crystal, symmetry, method, 4p-projected electron count per Br site in the occupied bands, mean energy of the filled bromine 4p states measured from the valence band edge [eV]
Br₆Hg₇P₄Sn, "P2₁3, cubic", r2SCAN+rVV10, 5.6, -1.62